Calculated properties

According to PBE0@PBE, the (001) surface of rock-salt AgCl (space group Fm-3m) (5.6 Å film) has a VBM depth below vacuum of 7.38 eV. Experimentally, AgCl (Fm-3m) has an ionisation energy of 6 eV (photoemission threshold).
According to DFT (r2SCAN), a 2D form of PbCdTe<sub>2</sub> (space group R3m) (number of layers: 1) (remark: doubtful) has a VBM depth below vacuum of 5.55 eV.
At the DFT-PBE level, neutral Te on the S site (Te_S) (site 1 of 2) in a sheet of In4TeSeS2 (periodic cell with 32 atoms) (remark: doubtful) shows a VBM depth below vacuum of 5.85 eV.
At the DFT-PBE level, the ordered Hf<sub>0.5</sub>Zr<sub>0.5</sub>O<sub>2</sub>(100) surface (space group Pmmn) (film thickness 5.3 Å) shows a VBM depth below vacuum of 4.57 eV.